Calculated properties

| Formula | Space group | System | Theory | Remark | Result |
|---|---|---|---|---|---|
| Ga-Zn-O in the amorphous phase (Ga:Zn at. ratio 1:1) | - | Zn atom (bonded to 4 O at 1.92 to 2.22 Å) (the higher in coupling of 2 such), quenched structure 5, no defects | HSE06 on r²SCAN geometries | such values missed their lab check; a learned potential made the glass | quadrupole coupling C_Q of ⁶⁷Zn 30.2 MHz |
| gas-phase oxidative addition Rh(EtCp) + CH3OH → RhH(CH3O)(EtCp) | - | - | PBE0-D3(BJ)//ωB97X-D3(BJ) | the same calculation in ωB97M-V missed its lab check on activation energies | activation enthalpy at 298 K (from separated reactants, singlet path) -4.9 kJ/mol |
| hydroxylated hexagonal La2O3(0001) surface at a coverage of 10.0 OH nm⁻² | - | surface O atom (bonded to 2 La, and to Ta of the adsorbate; level with the adsorbate-free surface's top heavy atom) beside the adsorbed product of the step O-H* + O-Ta(NMe2)4* → (O)2Ta(NMe2)3* + HNMe2 (earlier: Ta(NMe2)5 binds at O-H and loses NMe2 as HNMe2), coverage = 0.83/nm2 | PBEsol ΔSCF on r²SCAN+rVV10 geometries | its lab check passed, but had no case like this; one of several forms of this termination; the surface is metastable, as it has a lower form; the product may have lower forms; a little less sure, as it converged slowly | core-level O 1s binding energy (from the vacuum level of the adsorbate-free surface, calibrated to one measured line) 532.87 eV |
| hexagonal Hf | P6_3/mmc, hexagonal | vacancy-mediated K diffusion, occupying the Hf lattice site, associated with a missing Hf atom | optB86b-vdW on r²SCAN geometries | the same calculation in r2SCAN missed its lab check on differences between solutes | activation energy of diffusion with equilibrium vacancies 2.92 eV; activation energy of diffusion at a fixed vacancy concentration 0.60 eV |
| Ga-Zn-O in the amorphous phase (Ga:Zn at. ratio 2:1) | - | Ga atom (bonded to 4 O; 2.58 Å from the defect) at interstitial H (charge +1; as a hydroxyl; nearest metals Zn at 2.4 Å, Ga at 2.4 Å, Ga at 2.6 Å, Zn at 2.6 Å and Ga at 2.8 Å) | LAK on r²SCAN geometries | such values missed their lab check; a learned potential made the glass; includes a lasting rearrangement of the glass | quadrupole coupling C_Q of ⁷¹Ga 19.7 MHz |
| C-type Sc2O3 | - | F substituting for O next to a Sc vacancy, charge -2, on the Sc site with 6 O at 2.12 Å, atom: F with 3 Sc at 2.11 to 2.24 Å and 2 O at 2.63 to 2.65 Å, part of the defect | r²SCAN ΔSCF | such values missed their lab check, which had only other elements | core-level F 1s binding-energy shift (relative to F on O's site at charge +1) -1.37 eV; initial-state part of the F 1s shift (relative to F on O's site at charge +1) -1.40 eV; final-state (screening) part of the F 1s shift (relative to F on O's site at charge +1) 0.03 eV |
| splitting of surface-bound N2H4 into 2 surface-bound NH2 fragments on iridium(111) with a pre-existing chlorine coverage of 7.8 atoms per nm² | - | periodic surface cell of 1.03 square nanometres | harmonic transition-state theory on rev-vdW-DF2 | this method missed its lab check on clean surfaces' barriers; the layer rearranges into a higher form than its reference, and a lower one may exist; the search may have missed a lower arrangement of the layer; the saddle is mainly another motion than the bond's breaking | log10 of the forward rate constant in s⁻¹ (200 °C) 4.1; log10 of the forward rate constant in s⁻¹ (300 °C) 6.0; log10 of the forward rate constant in s⁻¹ (400 °C) 7.3; log10 of the backward rate constant in s⁻¹ (300 °C, per site at unit coverages) 8.8 |
| Co2(CO)8/(CH3)3CNH2 thermal ALD process for Co on Co(0001) | - | doses: 10 Pa for 2 s then 100 Pa for 10 s, with 5 s purges | a mean-field microkinetic model on RPBE//rev-vdW-DF2 (worse than guessing on published processes) | this model missed its lab check; the model has no sink for the precursor's carbon, so any that stays limits growth; saturation is unsure, as dense layers rebuild the surface; unlimited, CVD-like growth from an endless supply of gas, with solid C favoured | net Co growth per cycle (200 °C) 110000 atoms/nm²; net Co growth per cycle (300 °C) 170000 atoms/nm² |
| zinc-blende GaAs | - | Be substituting for Ga next to an As vacancy, charge +1, spin 1/2, about Cs symmetry, nucleus: Ga with 4 As at 2.45 to 2.48 Å, 4.04 Å from the atom with the most spin, mean of 2 alike | r²SCAN on HSE06 geometries | this charge is never the stable one; the isotropic part lacks core polarization; in a test radical the isotropic part was over 25% off the all-electron value | isotropic ⁶⁹Ga hyperfine coupling a 57.9 MHz; axial ⁶⁹Ga hyperfine coupling b (A∥ = a + 2b) 4.67 MHz |
| Si40O70 model of amorphous SiOₓ with x = 1.75 | - | reaction Si-Si + HBr → Si-Br + H-Si of one molecule with one Si-Si bond, attack on Si bonded to 3 O and 1 Si at one representative 2.32 Å bond, displacing Si bonded to 2 O and 2 Si at 106°, 106° and 117° to the breaking bond | transition-state theory on r²SCAN+rVV10 | not checked against measurements; the glass is a bond-switching model; other bonds change too; may be several orders of magnitude too high; no tunnelling or back reaction | log10 of the rate constant in s⁻¹ (once the molecule is beside the bond, 25 °C) -4.6; log10 of the rate per bond in s⁻¹ (in equilibrium with the gas at 1 bar, 25 °C) -42.8 |
| gaseous PdH(acac) | - | name: (acetylacetonato)hydridopalladium | G0W0@ωB97X-D3(BJ)//ωB97X-D3(BJ) | not checked against measurements | binding energy of occupied level 7 (counted from the highest, with levels of like energy grouped) 12.4 eV; binding energy of occupied level 8 (counted from the highest, with levels of like energy grouped) 12.7 eV; binding energy of occupied level 9 (counted from the highest, with levels of like energy grouped) 13.2 eV; binding energy of occupied level 10 (counted from the highest, with levels of like energy grouped) 14.0 eV; binding energy of occupied level 11 (counted from the highest, with levels of like energy grouped) 14.3 eV; binding energy of occupied level 12 (counted from the highest, with levels of like energy grouped) 14.6 eV |
| ordered Hf0.5Zr0.5O2 | Pc, monoclinic | Sr substituting for Hf next to Ta substituting for Hf, polar orthorhombic phase, Hf and Zr in alternate (001) planes, charge 0, spin 1/2, about C1 symmetry, nucleus: Zr with 7 O at 2.01 to 2.33 Å, 2.1 Å from the atom with the most spin | HSE | this charge is never the stable one; the isotropic part lacks core polarization | axial ⁹¹Zr hyperfine coupling b (A∥ = a + 2b) 0.87 MHz |
| (001)-oriented fluorinated monoclinic ZrO2 with 7.5 bridging F per nm² | - | recoil ejection of ZrF2 from the surface, outward kick normal to the surface on all of ZrF2 including shared ligands, 4 Zr-O and 2 F-Zr bonds to the surface, Zr 1.14 Å below the highest atom, A = 1.07 nm², T = 0 K | PBEsol on r²SCAN geometries | not checked against measurements | frozen-atom removal energy (to take neutral ZrF2 far away with every atom frozen) 16.98 eV |
| second intermediate along the pathway by which HF breaks the Si–O bond of Si(OH)F2-OSiH3 (a cluster representing SiO2) in water | - | 1 further explicit water, etchant at 1 mol/L, associative path; at this point: adduct | B3LYP-D4/C-PCM | - | Si-O distance (bond to the leaving group) 1.630 Å |
| monoclinic InGaZnO4 | P2/m, monoclinic | Li substituting for Zn next to Sn substituting for In, with an ordered cation distribution, In sublattice site surrounded by 6 O at 2.19 Å on average, net spin moment 1 μB when the charge is +1 and 0 μB when it is 0, in a metastable geometry when it is +1 | DD-r²SCAN | the pair isn't bound at some charges; from an extrapolated curve; such barriers missed their lab check, and real ones can be far lower | Marcus capture barrier (electron capture at charge +1) 0.88 eV; classical capture barrier from the configuration-coordinate curves (hole capture at charge 0) 0.01 eV; Marcus capture barrier (hole capture at charge 0) 0.02 eV |
| rutile SnO2 | P42/mnm | Zn on Sn's site next to Zn on Sn's site, charge -3, spin 1/2, about Cs symmetry, nucleus: Sn with 6 O at 2.05 to 2.07 Å, 4.81 Å from the atom with the most spin, mean of 2 alike | HSE | - | net spin on the atom (in its Voronoi cell) 0.000 electrons |
| m-HfO2 | - | Si substituting for Hf next to W substituting for Hf, charge -2, spin 1, about C1 symmetry, nucleus: Hf with 7 O at 2.07 to 2.22 Å, 3.16 Å from the atom with the most spin | r²SCAN on HSE06 geometries | hardly checked against measurements for such a metal; may be spin-contaminated; the isotropic part lacks core polarization | isotropic ¹⁷⁷Hf hyperfine coupling a 10.6 MHz; axial ¹⁷⁷Hf hyperfine coupling b (A∥ = a + 2b) 0.14 MHz |
| cubic Y2O3 | Ia-3 | Al on Y's site next to a vacancy of O, charge -2, on the Y site with 6 O at 2.25 to 2.33 Å | r²SCAN | the vacancy's electrons may be shared out unevenly | Bader charge of Y (mean over 2 atoms 4.1 Å from the defect's centre) 2.20 e; Bader charge of O (one atom 4.7 Å from the defect's centre) -1.48 e; Bader charge of Y (one atom 5.0 Å from the defect's centre) 2.19 e; Bader charge of O (one atom 5.7 Å from the defect's centre) -1.46 e |
| wurtzite AlN | P6_3mc, hexagonal | Be substituting for Al next to S substituting for N, charge +1, spin 1/2, about Cs symmetry, nucleus: Al with 4 N at 1.87 to 1.90 Å, 1.9 Å from the atom with the most spin, mean of 2 alike | PBEsol on HSE06 geometries | the isotropic part lacks core polarization | isotropic ²⁷Al hyperfine coupling a -20.5 MHz; axial ²⁷Al hyperfine coupling b (A∥ = a + 2b) 0.86 MHz |
| HN(CH3)2* → N(CH3)2* + H* on Co/Si-terminated CoSi2(110) | - | - | optB88-vdW//rev-vdW-DF2 | not checked against measurements | reaction energy (each species adsorbed separately) -0.19 eV |
| AbA–BcB stacking of bilayer MoSSe with its Se-Mo-S sheets in Se-to-Se contact | - | with -4% biaxial strain applied, stacking notation starts at the bottom, capitals mark anions | optB86b-vdW | not checked against measurements | electrostatic potential step (vacuum above minus below) -21.2 mV; interlayer shear mode of rigid layers 17.2 cm-1; interlayer breathing mode of rigid layers 31.2 cm-1; splitting of the top two valence bands at K 27 meV; mean electrostatic potential at the upper layer's atoms minus the lower's -18.1 mV |
| InN(0001):H | - | reaction Al(CH3)3(g) + H* → Al(CH3)2* + CH4(g) (exchange with a surface group; the molecule's C atom bonds to the surface group's H atom, and the rest of the molecule stays on the surface) at a surface In atom, 0.75 ML H coverage, 1.30 nm² surface cell | HSE06-D3(BJ)//r²SCAN+rVV10 | not checked against measurements; a carrier lies partly on the slab's underside; the barrier may be largely the molecule's release from another site | activation barrier (from the adsorbed state) 1.26 eV; transition-state energy (relative to the separated reactants) -0.07 eV |
| NH2- and NH-covered beta-phase Si3N4(0001) (6.0 and 6.0 per nm², respectively) | - | O atom (in a molecule with no bond to the surface; bonded to H and C; accepting an H bond from N, donating an H bond to N) of intact adsorbed BuOH, coverage = 0.67/nm2 | PBEsol ΔSCF on r²SCAN+rVV10 geometries | its lab check passed, but had no case like this | core-level O 1s binding energy (from the vacuum level of the adsorbate-free surface, calibrated to one measured line) 536.15 eV |
| the Si vacancy on Si-terminated C11b MoSi2(101) | - | ideal cut, lowest-energy termination | r²SCAN + transition-state theory with r²SCAN vibrations | this method missed its lab check on pure metals' adatoms; this ideal face wouldn't be stable in equilibrium | log10 of the defect's own diffusion coefficient in cm²/s at 300 °C (along [010]) -10.7 |
| the transition state for diffusion of H into the Mo(111) surface | - | the most weakly bound atom of an adsorbed layer of 15.5 H atoms/nm² (8 per cell), with the others left on the surface, between its most stable site on the surface and that up to 2.15 Å deep | rev-vdW-DF2 | rough, as the saddle is mainly a motion of other atoms | vibrational frequency of H in the fixed host (lower of two modes across the path) 1421 cm⁻¹; vibrational frequency of H in the fixed host (higher of two modes across the path) 1755 cm⁻¹ |
| antipolar orthorhombic (Pbca) Hf0.5Zr0.5O2 with Y on 6.25% of the cation sites and W on 3.12% of the cation sites | - | stress-free, one quasi-random Zr15Hf14Y2WO64 cell | LDA | not checked against measurements | energy relative to the polar Pca21 phase -16.0 meV per formula unit |
| Si–Ge bond oxidation by aqueous H2O2/HF in the Si(GeH3)2(OH)-GeH3 cluster model of SiGe | - | 3 additional explicit water molecules, 1 M preassociated etchant, stepwise oxidation | ωB97M-V/C-PCM//B3LYP-D4 | this method missed its lab check; a structure keeps a stray imaginary mode; ωB97M-V's barriers for Ge and SiGe are far above those from measured etch rates | Gibbs energy barrier at 25 °C (largest rise from the reactants or any minimum reached first) 99.8 kJ/mol; log10 of the Eyring rate per bond in s⁻¹ (25 °C, 1 mol/L of preassociated etchant) -4.7 |
| bare TiN(100) | - | one impact of a neutral 25 eV Ar atom, incident along the normal, on a line that passes 1.08 Å from N at the top and 1.12 Å from Ti 0.2 Å below the top, slab at 0 K, depths below the host's highest atom, negative above it | r²SCAN molecular dynamics | one trajectory, not a mean | gain in potential energy (at 38.5 fs) 12.75 eV; gain in potential energy (at 65.5 fs) 16.90 eV; gain in potential energy (at 88 fs) 16.94 eV; gain in potential energy (at 107.6 fs) 13.94 eV; gain in potential energy (at 140.7 fs) 9.56 eV; gain in potential energy (at 158.7 fs) 9.13 eV |
| Cu_i in amorphous Ta39Al14N47 | - | relaxed from the largest voids, site-averaged | PBEsol on r²SCAN geometries | the same calculation in r2SCAN missed its lab check; a learned potential made the glass; an estimate, as the glass settled further at some sites; single hops understate the barrier to diffusion | solution energy at the easiest hop's saddle (against bulk Cu) 2.40 eV |
| wurtzite CdS (P63mc) with In on 6.25% of the Cd sites (1.2×10²¹ cm⁻³) | - | periodic array of neutral dopants, at the undoped r2SCAN+rVV10 lattice, no spin-orbit coupling | LAK on r²SCAN geometries | the same calculation in HSE06 missed its lab check | optical effective mass along c (undoped host with as many electrons in rigid bands) 0.490 m_e; optical effective mass perpendicular to c (undoped host with as many electrons in rigid bands) 0.518 m_e |
| β-Ga2O3 | C2/m | C on O's site next to Zr on Ga's site, in its lowest form at each charge | HSE | not checked against measurements | lowest principal value of the elastic dipole (positive if it expands the crystal) (charge -1, Fermi level at the valence band top) 17.8 eV; middle principal value of the elastic dipole (positive if it expands the crystal) (charge -1, Fermi level at the valence band top) 19.9 eV; highest principal value of the elastic dipole (positive if it expands the crystal) (charge -1, Fermi level at the valence band top) 22.3 eV |
| Mo-site-doped 2H-MoS2 (P63/mmc) with an atomic ratio Os/(Mo + Os) of 4.17% (7.7×10²⁰ cm⁻³) | - | bulk layered host, neutral dopants in periodic supercell geometry, lattice held at undoped r2SCAN+rVV10 values, site sym. mm2, w/o SOC | LAK on r²SCAN+rVV10 geometries | not checked against measurements | shift on doping of the lowest level into which the conduction band edge splits -0.191 eV; spectral weight of the lowest level into which the conduction band edge splits 15 %; shift on doping of the second-lowest level into which the conduction band edge splits -0.149 eV; spectral weight of the second-lowest level into which the conduction band edge splits 9 %; shift on doping of the third-lowest level into which the conduction band edge splits -0.009 eV; spectral weight of the third-lowest level into which the conduction band edge splits 60 % |